Simulation summary

In3GaSe3S (Cm), +1% uniaxial strain along [001] by r²SCAN+D3(BJ) -> calculated band gap 0.94 eV
La4Sc4SeS (C2/m), on the lattice of La4Al4SeS by HSE06 -> calculated band gap 0.00 eV